Simulation summary

NbTl₂FrS₄ in I4̄2m was studied in DFT-r2SCAN, where its static k value equals 16.0. Within DFT-PBEsol, NaAgS in P63/mmc is found to have a computed bandgap energy of 0.00 eV.